OH-terminated α-cristobalite SiO2(101) with 4.9 single Si-OH groups per nm², band of the Si-O stretch of OH bonded to Si (mixed with the motion of the slab's own bonds; the higher in wavenumber of 2 such; one mode per cell) at the reacting site after the step O-SiH3* + H2O → O-SiH2(OH)* + H2 (earlier: SiH3(NiPr2) binds at O-H and loses NiPr2 as HNiPr2), 1.6 nm² cell by r2SCAN+rVV10 (remark: the product may have lower forms) → mean length of the stretching bonds 1.616 Å, Cartesian force constant between the bond's two atoms (along the bond) 28.1 eV/Å², share of the named motion in the band 70 %
gas-phase dissociation BMe(OMe) → BMe + OCH3 by PBE0-D3(BJ)//ωB97X-D3(BJ) (remark: not checked against measurements) → bond dissociation energy at 0 K 4.80 eV
slab of Ta-terminated rocksalt TaN(111) (7 atomic layers) sandwiched between two C11b WSi2(110) electrodes, listed from the bottom up, matched at 3:7:3 surface cells, strained by up to 3.4%, each crystal's close-packed rows turned from the last one's by 19° then 19° by DFT-r2SCAN (remark: this method missed its lab check; an idealized interface; a lower structure may exist) → work of adhesion (between the TaN and the upper WSi2) 4.90 J/m²
NH2/NH-terminated β-Si3N4(0001) (6.0 NH2/nm², 6.0 NH/nm²), etch step (*N)2(*NH)SiF + HF(g) → (*N)2SiF2···*NH2 (HF adding across the Si-N back bond (to *NH); biaxially strained by -4%), 1.38 nm² cell by r2SCAN+rVV10 → zero-point correction to the activation barrier (from the adsorbed state) 0.01 eV, zero-point correction to the transition-state energy (relative to the separated reactants) 0.09 eV, zero-point correction to the adsorption energy before reaction 0.07 eV, zero-point correction to the reaction energy (from the separated reactants to the product) 0.14 eV